La5Sn3N (No. 12) by r2SCAN → states at Fermi level with spin-orbit coupling 0.28 per eV per atom
Pd8Al2Sb (Imm2) by r2SCAN → states at Fermi level with spin-orbit coupling 0.42 per eV per atom
Ti8Pt3Ag (No. 123) by r2SCAN → states at Fermi level with spin-orbit coupling 0.53 per eV per atom
Sr2Mg3Ir2 (No. 12) by r2SCAN → states at Fermi level with spin-orbit coupling 0.43 per eV per atom
BaMgAuZn2 (No. 44) by r2SCAN → states at Fermi level with spin-orbit coupling 0.57 per eV per atom
SrMg2Sn2 (No. 139) by r2SCAN → states at Fermi level with spin-orbit coupling 0.26 per eV per atom
IrZnIn4 (No. 140) by r2SCAN → states at Fermi level with spin-orbit coupling 0.42 per eV per atom
WSi (No. 198) by r2SCAN → states at Fermi level with spin-orbit coupling 0.53 per eV per atom, cohesive energy with spin-orbit coupling 6.27 eV/atom